Computed values

Ag₂Nb₄O₁₁ (#167) by r²SCAN → average electron effective mass 1.80 m_0
Li₂PbNpCl₈ (#2) by r2SCAN+rVV10 → theoretical minimum vertical gap between the valence and conduction bands 1.61 eV, theoretical E_g^SOC 1.54 eV
BaCaFeN2 (C2/m) by r²SCAN → magnetization M 0.00 Bohr magnetons per atom
Cd₂UF₈ (#121) by r2SCAN+U → average electron effective mass 18.00 m_0
Pu4Sn3O4 (I4/mmm) by r²SCAN → O-site V_zz -1.00 ×10²¹ V/m², η_Q(O) 0.27, absolute value of eQV_zz/h at the oxygen nucleus 0.621 MHz, O NQR frequency ν_NQR (highest line) 0.184 MHz
ordered Ba₀.₅Ca₀.₅Au₂ (#191) by r²SCAN → DOS(E_F) 0.28 per eV per atom
Na5SnAs3 (P21/c) by r²SCAN → avg. Bader charge (Na) 0.81 e, avg. Bader charge (Sn) 0.64 e, avg. Bader charge (As) -1.57 e
K₂Ni₃Te₄ (#69) by r2SCAN+rVV10 → m*_DOS (electrons) 0.98 m_0, effective density of states in the conduction band at 300 K 2.4e+19 per cm³, energy separation to the next conduction band 0.86 eV, effective mass of holes 0.72 m_0, m*_DOS,h 1.3 m_0, valence-band effective DOS at 300 K 3.9e+19 per cm³